{"compound": "amorphous indium-gallium oxide (1:2 In:Ga)", "system": "O atom (bonded to 1 In and 2 Ga; 2.83 Å from the defect) at an O vacancy (charge +2; the missing O was bonded to 2 In and 2 Ga; nearest metals In at 2.0 Å, Ga at 2.3 Å, Ga at 2.4 Å, In at 2.5 Å and In at 3.5 Å)", "method": "r2SCAN", "remark": "such values missed their lab check; a learned potential made the glass", "¹⁷O C_Q [MHz]": 5.26, "quadrupole asymmetry parameter η": 0.10}
{"compound": "cubic scandium sesquioxide", "system": "nickel-for-scandium substitution (Ni_Sc), on the 8a site with 6 O neighbours at a mean 2.12 Å", "method": "r2SCAN", "unpaired-spin count for q = +1": 0.0, "unpaired-spin count for q = 0": 1, "unpaired-spin count for q = -1": 2, "unpaired-spin count for q = -3": 0.0, "m_loc(Ni), q = 0, PAW-sphere projection [μ_B]": 0.91, "m_loc(Ni), q = -1, PAW-sphere projection [μ_B]": 1.67}
{"compound": "gas-phase reaction SiHCl3 + Si(CH3)3(N(CH3)2) → SiCl3N(CH3)2 + SiH(CH3)3", "method": "PW6B95-D3(BJ)//ωB97X-D3(BJ)", "remark": "not checked against measurements", "molar reaction enthalpy ΔrH at T = 298 K [kJ mol⁻¹]": -21.0}
{"compound": "Mg on Mo's site in amorphous MoN", "system": "mean over sites", "method": "r2SCAN", "remark": "not checked against measurements; a learned potential made the glass; only 1 site gave a value; sites were chosen for an easy hop of the host's atom", "solute–vacancy binding energy for an adjacent Mo vacancy (positive = attraction) [eV]": 0.59, "vacancy-hop activation energy relative to Mo self-diffusion (migration barrier difference minus binding energy) [eV]": -1.53}
{"compound": "gaseous SnH3(OSiMe3)", "system": "name: trihydrido(trimethylsiloxo)tin", "method": "G0W0@ωB97X-D3(BJ)//ωB97X-D3(BJ)", "remark": "not checked against measurements", "negative of the energy of occupied level 14 relative to vacuum, counted from the highest, degenerate levels grouped [eV]": 29.0}
{"compound": "amorphous InGaZnO_x (In/Ga/Zn molar ratio 5/1/6)", "system": "In atom (bonded to 4 O; to 5 O without the defect; 2.42 Å from the defect) at an O vacancy holding two H (charge +2; as one H on metal and a hydroxyl; the missing O was bonded to 2 In and 1 Ga; nearest metals Ga at 1.8 Å, In at 2.3 Å, In at 2.4 Å, Zn at 3.4 Å and Zn at 3.7 Å)", "method": "r2SCAN", "remark": "such values missed their lab check, which had only other elements; a learned potential made the glass", "¹¹⁵In nuclear quadrupole coupling constant (C_Q) [MHz]": -274, "quadrupole asymmetry parameter η": 0.18}
{"compound": "decomposition of SiBr3I* into SiBr3* and I* over Si/Ti-terminated TiSi2(131) in the C54 phase (lattice constants ordered a < b < c)", "method": "r2SCAN+rVV10//rev-vdW-DF2", "remark": "the same calculation in rev-vdW-DF2 missed its lab check; it probably has a faster way to split; no saddle, as the path falls straight to the products; the top lies below the separated reactants or products", "maximum energy along the proposed reaction path, relative to the gas-phase reactant [eV]": -2.43}
{"compound": "Ge–O bond cleavage in Ge(OH)3-OGe(OH)3 (a cluster model of GeO2) by OH⁻ in aqueous solution", "system": "no further explicit waters, etchant at 1 mol/L, associative path", "method": "r2SCAN-D4/SMD//B3LYP-D4", "remark": "this method missed its lab check; with so few waters the barrier may be far off", "Gibbs free energy barrier at 25 °C (largest rise from the reactants or any preceding minimum) [kJ mol⁻¹]": 32.6, "log10 of the Eyring rate constant per bond (s⁻¹) at 25 °C and 1 M etchant": 7.1}
{"compound": "amorphous Ga-Zn oxide (Ga:Zn = 5:1)", "system": "O atom (bonded to 3 Ga; 3.65 Å from the defect) at an O vacancy holding one H (charge -1; as H on metal; the missing O was bonded to 3 Ga; nearest metals Ga at 1.6 Å, Ga at 1.7 Å, Ga at 2.2 Å, Ga at 3.2 Å and Ga at 3.3 Å)", "method": "r2SCAN", "remark": "such values missed their lab check; a learned potential made the glass; metals trap two of the electrons", "¹⁷O C_Q [MHz]": 5.80, "quadrupole asymmetry parameter η": 0.42}
{"compound": "amorphous InGaZnO_x (In/Ga/Zn molar ratio 3/2/1)", "system": "Zn atom (bonded to 4 O at 1.87 to 2.03 Å), defect-free, quenched sample 5", "method": "LAK on r2SCAN geometries", "remark": "such values missed their lab check; a learned potential made the glass", "⁶⁷Zn NMR quadrupolar coupling parameter C_Q [MHz]": 22.3}
{"compound": "diindium trioxide", "space_group": "Ia-3, #206", "system": "bixbyite-type structure, in shear on (011) along [100], other stresses relaxed", "method": "r2SCAN", "remark": "not checked against measurements; earlier instabilities weren't tested", "engineering shear strain γ at the ideal shear strength [%]": 24.5}
{"compound": "second intermediate in the aqueous cleavage of the Si-O bond of SiF3-OZr(OH)3 (a cluster model of a silicate of Zr) by OH⁻", "system": "3 further explicit waters, etchant at 1 mol/L, associative path; at this point: adduct", "method": "B3LYP-D4/C-PCM", "d(Si–O) for the bond to the leaving group [Å]": 1.680}
{"compound": "near-interface Si dangling bond with two Si and one O back-bonds at SiO2 on Si-strained Si0.75Ge0.25(001)", "system": "0.7 Å into the Si0.75Ge0.25 from interface 2, total charge 0, reaction: Si-F → bare Si + F in a nearby bond", "method": "RPBE + transition-state theory with a kT/h prefactor", "remark": "one path at one site in one model; a lower spin state wasn't relaxed; not checked against measurements", "log₁₀ of the forward reaction rate constant, s⁻¹, at 125 °C": -21.0, "log₁₀ of the forward reaction rate constant, s⁻¹, at 400 °C": -6.9, "log10 of the reverse rate in s⁻¹ at 125 °C": 3.7, "log10 of the reverse rate in s⁻¹ at 400 °C": 7.7}
{"compound": "4H-carborundum", "system": "aluminum-for-carbon substitution (Al_C), on the hexagonal site of C, net spin 1 μB at charge 0 and 0 μB at charge -1, in a metastable form at charge -1", "method": "DD-r2SCAN", "remark": "the same atoms are lower as another defect; such barriers missed their lab check, and real ones can be far lower", "electron capture barrier Eb (classical, CCD, initial charge state q = 0) [eV]": 0.89, "Marcus barrier height for electron trapping at the defect with charge 0 [eV]": 0.85, "Eb (Marcus), hole capture, q = -1 [eV]": 1.83}
{"compound": "fluorinated anatase TiO2 (101) surface bearing 5.2 terminal F/nm² and 5.2 bridging F/nm², after 1.7 O/nm² were each substituted by 2 F", "system": "reaction O(surface) + 2 HF(g) → 2 F(surface) + H2O(g), 1.16 nm² cell", "method": "rev-vdW-DF2//r2SCAN+rVV10", "remark": "not checked against measurements; a rebuilt layer, which a real surface needn't reach", "mean reaction energy between zero coverage and this coverage [eV]": -0.63, "coverage-averaged reaction energy, 0.9 nm⁻² → this coverage [eV]": -1.06}
{"compound": "bare AlN(10-10)", "system": "surface Al atom (bonded to 3 N, and to O of the adsorbate; level with the adsorbate-free surface's top heavy atom; one of 5 alike) beside reacted W(CO)6 (split into C6O5W (on Al and N) and O (on Al)), coverage 1.08 per nm²", "method": "r2SCAN ΔSCF on r2SCAN+rVV10 geometries", "remark": "its lab check passed, but had no case like this; its calibration, in a metal, may not carry over; other products may be lower", "binding energy Eb of the aluminum 2p3/2 level with respect to the vacuum level of the surface without adsorbates (calibrated to one measured line) [eV]": 78.15}
{"compound": "cubic yttrium sesquioxide", "space_group": "Ia-3, #206", "system": "germanium–silicon defect pair (Ge_Y–Si_Y), charge +2, on the Y site with 6 O at 2.25 to 2.33 Å", "method": "r2SCAN", "Q_O (Bader, single atom at r = 1.4 Å from the defect centre) [e]": -1.57, "Q_O (Bader, single atom at r = 1.5 Å from the defect centre) [e]": -1.36, "Q_O (Bader, single atom at r = 2.4 Å from the defect centre) [e]": -1.60, "Q_O (Bader, single atom at r = 2.5 Å from the defect centre) [e]": -1.60, "2-atom average of the O net atomic charge (Bader) at 2.7 Å from the defect center [e]": -1.40, "2-atom average of the Y net atomic charge (Bader) at 3.1 Å from the defect center [e]": 2.23}
{"compound": "diamond cubic Si", "space_group": "Fd-3m", "system": "In on Si's site next to Te on Si's site, net spin 0 μB at charge +1 and 1 μB at charge 0", "method": "HISS", "remark": "depends on the cell's size; this method missed its lab check", "donor level (+1/0) above Ev [eV]": 1.35, "donor ionization energy (+1/0) [eV]": 0.07}
{"compound": "amorphous gallium-zinc oxide (1:1 Ga:Zn)", "system": "O atom (bonded to 2 Ga and 1 Zn; 3.97 Å from the defect) at an O vacancy (charge +2; the missing O was bonded to 3 Ga; nearest metals Ga at 1.8 Å, Ga at 1.8 Å, Ga at 2.3 Å, Zn at 3.3 Å and Zn at 3.4 Å)", "method": "r2SCAN", "remark": "such values missed their lab check; a learned potential made the glass; includes a lasting rearrangement of the glass", "¹⁷O C_Q [MHz]": 4.50, "quadrupole asymmetry parameter η": 0.59}
{"compound": "reaction Ru(EtCp)(dmpd)* → Ru(CH3C(CH)CHC(CH2)CH3)(EtCp)* + H* on Ru(0001) precovered with 7.5 CO per nm²", "system": "1.59 nm² cell, dmpd: 2,4-dimethylpentadienyl", "method": "harmonic transition-state theory on optB88-vdW//rev-vdW-DF2", "remark": "the same calculation in rev-vdW-DF2 missed its lab check on clean surfaces' barriers; any barrier to entering the layer is left out; may be too fast, as any rise to the separated fragments isn't counted", "log10 of the reactive sticking coefficient at 300 °C, neglecting site blocking by the layer": 0.0}
{"compound": "(101) surface of α-cristobalite SiO2 with 4.9 Q³ silanols per nm²", "system": "reaction O-SiH2(NEt2)* + NH2 → O-SiH2(NEtCHMe)* + NH3 (hydrogen abstraction by a radical; following O-H* + SiH2(NEt2)2 → O-SiH2(NEt2)* + HNEt2; the grafted Si is bonded to one O of the surface), 1.63 nm² cell", "method": "HSE06-D3(BJ)//r2SCAN+rVV10 with a CCSD(T) cluster correction", "remark": "not checked against measurements; depends by tenths of an eV on whether the radical is hydrogen-bonded; depends on whether the radical takes a hydrogen bond", "activation energy Ea measured from the adsorbed state [eV]": 0.68}
{"compound": "amorphous InGaZnO4 of low density (5.53 g/cm³)", "system": "O atom (bonded to 2 In and 1 Ga; 2.78 Å from the defect) at an O vacancy with one H 3.2 Å away (charge -1; as H on metal; the missing O was bonded to 3 In and 1 Ga; the metals nearest to the vacant site are Zn at 1.4 Å, In at 1.8 Å, In at 2.3 Å, Ga at 3.0 Å and Ga at 3.5 Å)", "method": "LAK on r2SCAN geometries", "remark": "such values missed their lab check; a learned potential made the glass; metals trap two of the electrons, and in HSE06 such forms are almost never as stable as charge +1; includes a lasting rearrangement of the glass; the sign means little, as η is near 1", "¹⁷O C_Q [MHz]": -4.31}
{"compound": "isolated C atom on a single WS2 layer", "method": "rev-vdW-DF2", "remark": "the same calculation in r2SCAN+rVV10 missed its lab check on barriers; assumes that the spin changes freely along the path", "minimum activation energy for surface diffusion by hopping [eV]": 0.486}
{"compound": "post-reaction complex of the ligand exchange RuOF4 + AlH(CH3)2 → RuH(O)F3 + Al(CH3)2F in the gas phase", "system": "singlet", "method": "ωB97M-V//ωB97X-D3(BJ)", "remark": "not checked against measurements", "enthalpy minus the summed enthalpies of the isolated reactants, all at 298 K [kJ mol⁻¹]": -352.3}